DFT results

Within r²SCAN, CaCu4P2 (R-3m) is found to have a mass per unit volume of 5.74 g/cc, an energy relative to the most stable decomposition products of 38 meV atom⁻¹, an atomisation energy per atom of 3.97 eV/atom and a N(EF) of 0.19 per eV per atom.
Within r2SCAN+U, GdNi7O12 (Im-3) is found to have a mass per unit volume of 6.75 g/cc, an energy relative to the most stable decomposition products of 64 meV atom⁻¹ and a N(EF) of 0.16 per eV per atom.
Within r²SCAN, ScBC (P63/mmc) is found to have a mass per unit volume of 4.20 g/cc, an atomisation energy per atom of 6.60 eV/atom and a N(EF) of 0.116 per eV per atom.
Mg4Ag5In (P4/mmm) was studied in r²SCAN, where its mass per unit volume equals 6.77 g/cc, its energy relative to the most stable decomposition products equals 18 meV atom⁻¹, its atomisation energy per atom equals 2.54 eV/atom and its N(EF) equals 0.27 per eV per atom.